{"compound": "Gd,Ti-codoped t-Hf₀.₅Zr₀.₅O₂ (P42/nmc) with 12.5% Gd and 6.25% Ti on the cation sublattice and 3.12% of O sites vacant for charge compensation", "system": "stress-free, one quasi-random Hf13Zr13Gd4Ti2O62 cell", "method": "HSE", "remark": "not checked against measurements; the tetragonal cell is distorted, and is tetragonal only on average", "⟨ε∞⟩": 4.47}